Calculated properties

formula, symmetry, system, method, remark, surface formation energy [J/m2]
Pr3GaO6, Cmc21, (221) surface, r²SCAN+rVV10, may be polar, 1.29
CdBeGe2N4 (1 2 1) surface, I-4, -, r²SCAN, may be polar, 1.76
hafnium tungstate (1 1 0) surface, P213, -, r²SCAN, -, 0.71
La2IrPd3Ge4, P4mm, (102) surface, r²SCAN, -, 1.16
Ta3Os2, Cmm2, (010) surface, r²SCAN, -, 2.85
Hf-Re compound HfRe2, P63/mmc, (10-11) surface, r²SCAN, -, 3.16
YZnAsO, P4/nmm, (001) surface, r²SCAN, -, 0.83
Zr-W-Mo compound ZrW24Mo7, Fm-3m, (3 3 1) surface, r²SCAN, -, 3.54